DFT results

formula; case; functional; remark; core-level Ti 2p3/2 binding energy (from the Fermi level, calibrated to one measured line) [eV]
bare, unpassivated (100) TiN; "surface Ti atom (bonded to 5 N, and to N of the adsorbate; level with the adsorbate-free surface's top heavy atom; one of 2 alike) beside intact adsorbed Zr(NMe2)4, surface concentration Γ = 0.86 nm⁻²"; PBEsol ΔSCF on r2SCAN+rVV10 geometries; "its lab check passed, but had no case like this; its calibration, in a metal, may not carry over"; 454.90
TiSi2(001) (Strukturbericht C54, clean surface); "surface Ti atom (bonded to 8 Si, and to Cl of the adsorbate; level with the adsorbate-free surface's top heavy atom) beside intact adsorbed HCl, surface concentration Γ = 0.64 nm⁻²"; RPBE ΔSCF on r2SCAN+rVV10 geometries; "its lab check passed, but had no case like this; the thin slab distorts; the surface is metastable, as it has a lower form; its calibration, in a metal, may not carry over; at best metastable, as a reacted form is lower"; 453.88